AgBi$_2$S$_3$Br (0 1 0) surface (P2$_1$/m, monoclinic), 8.0-Å-thick slab by SevenNet-l3i5 (machine-learned potential) -> surface energy 0.19 J/m2